Calculated properties

compound; case; functional; remark; energy of the transition state relative to the gas-phase reactant [eV]
reaction Ti(N(CH3)2)2Cl2* → Ti(N(CH3)2)Cl2* + N(CH3)2* on Si-terminated C54-TiSi2(111) precovered with 8.8 Cl per nm²; cell cross-section 1.36 nm^2; optB88-vdW//rev-vdW-DF2; "the same calculation in rev-vdW-DF2 missed its lab check on clean surfaces' barriers; the surface itself rearranges; counts from the reactant's rearranged layer; the top may be too high, as its layer is in a higher form than the reactant's; the search may have missed a lower arrangement of the layer; may include a further rebuilding of the surface; DFT didn't follow the whole path"; 3.11